formula, space group, system, method, remark, result
bare Mo(110) slab, -, "C atom (bonded to 3 H and Si; one of 3 alike) of intact adsorbed SiMe3Cl, θ = 0.89 nm⁻²", RPBE ΔSCF on r2SCAN+rVV10 geometries, "not checked against measurements; at best metastable, as a reacted form is lower", "core-level C 1s binding-energy shift (relative to C bonded to 3 H and Si in gaseous SiMe3Cl, after adding the adsorbate-free surface's work function) -1.19 eV"
gaseous Ru(C6H6)2, -, name: bis(benzene)ruthenium, ωB97X-D3(BJ), -, Hirshfeld charge on the Ru atom 0.32 e; least positive Hirshfeld charge on one benzene ligand -0.32 e; most positive Hirshfeld charge on one benzene ligand -0.01 e
cubic CoSi2 (cobalt disilicide), Fm-3m, "cleavage along the (111) plane, fluorite structure, cleaved between atomic layers 1.53 Å apart, both surfaces Si-terminated", PBEsol on rescaled r2SCAN geometries, not checked against measurements, "relaxed work of separation (both faces together, in the 1×1 cell) 3.42 J/m²; rigid work of separation (both faces together, unrelaxed) 3.52 J/m²; peak traction (in rigid separation, estimated at r2SCAN's peak opening) 30.2 GPa"
"hydroxylated α-Al2O3(0001), with 15.3 bridging OH per nm²", -, "ordered monolayer of the silanetriol C12H28O3Si (O-H* + R-Si(OH)3 → O-Si(OH)2R* + H2O, R = dodecyl), 3.41 molecules per nm², 2 per cell", rev-vdW-DF2, this kind of calculation missed its lab check; such changes were mostly too negative; the silanes aren't cross-linked, "change in work function on coating (the step in the vacuum level, with no band bending) 1.31 eV"
formerly bare TiN(100) after exchanging 5.6 N per nm² for Cl at 3 Cl per N, -, "removal of one surface atom as TiCl2(g), simulation cell with a 0.71 nm² cross-section parallel to the surface", rev-vdW-DF2//r2SCAN+rVV10, "not checked against measurements; a rebuilt layer, which a real surface needn't reach; an upper bound", "removal energy (at the easiest site found, with any ligands taken from the surface) 3.07 eV"
reduction half-reaction [RuF3(H2O)3]⁺ + e⁻ → [RuF3(H2O)3] in water, -, -, LC-ωPBE-D3(BJ)/SMD//B3LYP-D4 with no outer waters and a literature proton hydration energy, the same calculation in ωB97M-V/SMD missed its lab check; the method's mean absolute error on like measurements is 0.44 V, standard reduction potential vs SHE 1.13 V
pristine AlN(10-10), -, "surface Al atom (bonded to 3 N, and to C of the adsorbate; 0.2 Å above the adsorbate-free surface's top heavy atom) beside reacted SiMe4 (split into C3H9Si (on Al and N) and CH3 (on Al)), θ = 1.08 nm⁻²", HSE06 ΔSCF on r2SCAN+rVV10 geometries, "its lab check passed, but had no case like this; other products may be lower", core-level Al 2p3/2 binding-energy shift (relative to the substrate's own line) 0.34 eV
reaction AlH2(dmap)* → AlH2* + dmap* on Al-terminated θ-CuAl2(001), -, dmap: 1-dimethylamino-2-propoxide, r2SCAN+rVV10//rev-vdW-DF2, the same calculation in rev-vdW-DF2 missed its lab check; DFT didn't follow the whole path, activation barrier from the adsorbed reactant 1.59 eV; energy of the transition state relative to the gas-phase reactant -0.94 eV
amorphous InGaZnO4 generated with a cooling rate of 270 K/ps, -, "O atom (bonded to 3 In and 1 Zn; 3.47 Å from the defect) at an O vacancy holding one H (charge -1; as H on metal; the missing O was bonded to 2 In and 2 Zn; nearest metals Zn at 1.8 Å, In at 2.1 Å, Zn at 2.1 Å, In at 2.4 Å and Ga at 3.3 Å)", DFT (r2SCAN), "such values missed their lab check; a learned potential made the glass; it may ionize in a larger cell; metals trap two of the electrons, and in HSE06 such forms are almost never as stable as charge +1", quadrupole coupling C_Q of ¹⁷O 3.66 MHz; field-gradient asymmetry η 0.54
isolated neutral H–K atom pair, -, "lowest state found, referenced to the free atoms", scalar-relativistic CCSD(T), not checked against measurements, interaction energy (0.3 Å apart) 239.1 eV; interaction energy (0.35 Å apart) 174.4 eV; interaction energy (0.4 Å apart) 128.8 eV; interaction energy (0.45 Å apart) 96.08 eV; interaction energy (0.5 Å apart) 72.46 eV; interaction energy (0.6 Å apart) 42.86 eV
amorphous In-Ga-Zn-O (In:Ga:Zn = 1:3:2), -, "O atom (bonded to 1 In and 3 Zn; 3.30 Å from the defect) at an O vacancy (charge +2; the missing O was bonded to 1 In, 1 Ga and 1 Zn; nearest metals Zn at 2.4 Å, In at 2.9 Å, Ga at 3.2 Å, Ga at 3.3 Å and Ga at 3.4 Å)", DFT (r2SCAN), "not checked against measurements; a learned potential made the glass; without the cell's charged background, about 0.2 eV higher per unit of positive charge; with the core hole its sign may differ", initial-state O 1s binding-energy shift (relative to its element's mean in the defect-free film) 0.23 eV; initial-state O 1s binding-energy shift (relative to the same atom without the defect) 0.31 eV
isolated neutral Ar–Se atom pair, -, "lowest state found, referenced to the free atoms", scalar-relativistic Hartree-Fock, not checked against measurements, interaction energy (0.5 Å apart) 1189.5 eV; interaction energy (0.6 Å apart) 659.4 eV; interaction energy (0.7 Å apart) 401.9 eV; interaction energy (0.8 Å apart) 263.3 eV; interaction energy (0.9 Å apart) 176.9 eV; interaction energy (1 Å apart) 119.2 eV
gas-phase abstraction Ru(C2H5)Cp(CO)2 + CH3 → Ru(C2H4)Cp(CO)2 + CH4, -, -, ωB97X-D3(BJ), -, Hirshfeld charge on the Ru in the first product 0.32 e; C-H distance (new bond in the second product) 1.10 Å; C-H Mayer bond order (new bond in the second product) 1.00; Hirshfeld charge on the C in the second product -0.17 e
Ru(acac)(CO)2 adsorbed on Ru(0001) precovered with 15.7 Si per nm², -, "1.59 nm² cell, acac: acetylacetonate", rev-vdW-DF2, this method missed its lab check on clean surfaces; the search may have missed a lower arrangement of the layer; it binds differently on the clean surface, change in adsorption energy from the clean surface (positive if weaker) 0.15 eV
4H-SiC (space group P6₃mc) in which Sb replaces 6.25% of the Si atoms (3.0×10²¹ cm⁻³), -, "neutral impurity under periodic boundary conditions, cubic-like (k) site surrounded by 4 C, site-symmetry group 3m, cell held at the undoped r2SCAN lattice, without spin-orbit coupling", LAK on r2SCAN geometries, "not checked against measurements; another form is close in energy, and other methods may prefer it; the Fermi level is uncertain", Fermi level above the conduction band edge 0.527 eV
octafluorocyclobutane adsorbed on bare Pt(111), -, "coverage 0.94 per nm², intact", rev-vdW-DF2, the same calculation in r2SCAN+rVV10 missed its lab check, adsorption energy (negative if bound) -0.30 eV
"dissociative electron ionisation of isolated LaCl2(NCO) (products: LaCl2, NCO⁺, 2 e⁻)", -, -, PBE0-D3(BJ)//ωB97X-D3(BJ), not checked against measurements, thermochemical threshold energy at 0 K 16.88 eV
polar orthorhombic (Pca21) HfO2 with Sr on 3.12% of the cation sites and compensating vacancies on 1.56% of the O sites, -, "stress-free, one quasi-random Hf31SrO63 cell, lowest unconstrained path found for polarization reversal in 32 formula units", HSE06 on r2SCAN+rVV10 geometries, not checked against measurements, switching barrier 65.8 meV per formula unit
gas-phase dissociative ionization e⁻ + AuMe3 → AuMe2 + CH3⁺ + 2 e⁻, -, -, ωB97M-V//ωB97X-D3(BJ), not checked against measurements, thermochemical threshold energy at 0 K 11.48 eV
amorphous In-Ga-Zn oxide (In:Ga:Zn = 4:1:1), -, "O atom (bonded to 4 In; 3.88 Å from the defect) at interstitial H (charge -1; as a hydroxyl; nearest metals Ga at 2.5 Å, Zn at 2.7 Å, In at 2.7 Å, Zn at 3.1 Å and In at 3.2 Å)", LAK on r2SCAN geometries, "such values missed their lab check; a learned potential made the glass; it may ionize in a larger cell; metals trap two of the electrons, and in HSE06 such forms are almost never as stable as charge +1", quadrupole coupling C_Q of ¹⁷O 2.86 MHz
amorphous In-Ga-Zn-O (In:Ga:Zn = 1:1:2), -, "O atom (neighbours Zn at 1.99 Å (which has 4 O), In at 2.09 Å (6 O), In at 2.10 Å (6 O), Zn at 2.11 Å (3 O); 2.53 Å from the defect) at interstitial H (charge -1; as H on metal; nearest metals Zn at 1.6 Å, Zn at 1.9 Å, Zn at 2.6 Å, Ga at 2.8 Å and Zn at 3.2 Å)", LAK ΔSCF on r2SCAN geometries, "not checked against measurements; a learned potential made the glass; usually not the lowest form at this charge; without the cell's charged background, about 0.2 eV higher per unit of positive charge", core-level O 1s binding-energy shift (relative to its element's mean in the defect-free film) -0.25 eV
NbN, P-6m2, "Ru migration by the vacancy mechanism, on N's site, paired with a vacancy of N", DFT (r2SCAN), not checked against measurements; a lower path may be missing; activation energies built on it missed their lab check, migration barrier (within the (001) plane) 3.56 eV; top of the highest hop in which the guest moves (above the lowest guest-vacancy pair) 2.20 eV
low-quartz SiO2 (0001) surface covered with geminal silanols at 9.7 OH groups per nm², -, "etch step (*O)SiCl3 + HCl(g) + H2O(g) → *OH + H2O(g) + SiCl4(g) (HCl breaking the last Si-O back bond, with H2O as the proton's relay; once the site has reacted with 1 HCl), computational cell spanning 1.44 nm² in the surface plane", HSE06-D3(BJ)//r2SCAN+rVV10, "not checked against measurements; a lower adsorbed state, with the proton already passed, may exist", co-adsorption energy of both molecules before reaction (negative if bound) -0.95 eV
amorphous In-Ga-Zn oxide (In:Ga:Zn = 1:3:6), -, "O atom (bonded to 1 In and 3 Zn; 3.11 Å from the defect) at an O vacancy holding one H (charge +1; as H on metal; the missing O was bonded to 1 Ga and 3 Zn; nearest metals Zn at 1.8 Å, Zn at 1.9 Å, Zn at 2.3 Å, Ga at 2.8 Å and Zn at 3.3 Å)", DFT (r2SCAN), such values missed their lab check; a learned potential made the glass, quadrupole coupling C_Q of ¹⁷O -2.84 MHz; field-gradient asymmetry η 0.55
"amorphous SiOCN (hydrogen content 11 at.%, cell composition Si40O40N18C10H14)", -, "reaction Si-O + NH3 → Si-NH2 + H-O of one molecule with one Si-O bond, at one 1.68 Å bond picked for a low transition state, with the attacked Si bonded to 2 O, 1 N and 1 C, and the leaving O to 2 Si at an angle of 153° to the bond", r2SCAN+rVV10, the glass is a bond-switching model; other bonds change too, zero-point correction to the energy of the molecule beside the bond before it reacts (relative to the free gas and the empty glass) 0.16 eV
the gas-phase reaction Mg(OH)2 → Mg(OH) + OH, -, -, a collision-limit estimate on ωB97M(2)//PBE0-D3(BJ), not checked against measurements, log10 of an upper bound on the high-pressure rate constant in s⁻¹ (200 °C) -31.4; log10 of an upper bound on the high-pressure rate constant in s⁻¹ (300 °C) -23.0; log10 of an upper bound on the high-pressure rate constant in s⁻¹ (400 °C) -17.1
the gas-phase dissociative ionization e⁻ + SiF2I → SiF2⁺ + I + 2 e⁻, -, -, r2SCAN-D4//ωB97X-D3(BJ), not checked against measurements, thermochemical threshold energy at 0 K 11.97 eV
Si (silicon), -, "Pt_Si-Na_i pair, net spin moment: 1 μB for charge 0, 0 μB for charge -1", DFT (r2SCAN), the spin is unsure; such values missed their lab check, emission width at 0 K (hole capture at charge -1) 0.11 eV
the aqueous cleavage of the Ge-O bond of Ge(OH)3-OGeH3 (a cluster model of GeO2) by H3PO4, -, "3 further explicit waters, etchant at 1 mol/L, associative path", B3LYP-D4/C-PCM, this method missed its lab check, Gibbs energy rise at 25 °C (between the two points that set ωB97M-V's barrier) 27.8 kJ/mol
otherwise clean 1 ML Ge/Si(001)-(2×1), -, "reaction SiH2Cl* → SiH2* + Cl* (decomposition of an adsorbed fragment; the group's Cl moves to a surface Ge atom that is three or more bonds from its site, and its Si atom bonds to a surface Ge atom that is two bonds from its site) at the two atoms of one dimer (Ge-SiH2Cl and Ge-Cl), cell cross-section 2.36 nm² parallel to the surface", RPBE//r2SCAN+rVV10, not checked against measurements, "reaction energy (to the product, at the best site found) 0.12 eV"
a-Si3N4 with 4.3 NH2/nm² and 4.3 NH/nm², -, "reaction [C5H7O2]* + Ru(dmpd)2 → dmpd* + [C5H7O2]Ru(dmpd) (Ru(dmpd)2 = bis(2,4-dimethylpentadienyl)ruthenium) at a full inhibitor layer of acetylacetone (enol) (bound by Hacac + NH2* → C5H7O2* + NH3; 3.4 per nm²), less one molecule per cell,, cell footprint 1.16 nm²", rev-vdW-DF2//r2SCAN+rVV10, "not checked against measurements; from a constrained structure, not a true saddle; its edge-sharing tetrahedra may be unusually reactive; one patch of a glass that a learned potential made; the slab has a lower form", transition-state energy (relative to the separated reactants) 6.35 eV; activation barrier (from the adsorbed state) 7.15 eV
V_O near the interface of m-HfO2 (001) over amorphous SiO2, -, "1.5 Å into the monoclinic HfO2 from interface 1, total charge +1, reaction: H in the O vacancy → the vacancy + H on a nearby anion", HISS + transition-state theory with a kT/h prefactor, one path at one site in one model; not checked against measurements, log10 of the zero-point-corrected forward rate per second (at 125 °C) -18.5; log10 of the zero-point-corrected forward rate per second (at 400 °C) -5.5; log10 of the zero-point-corrected reverse rate per second (at 125 °C) 6.3; log10 of the zero-point-corrected reverse rate per second (at 400 °C) 9.2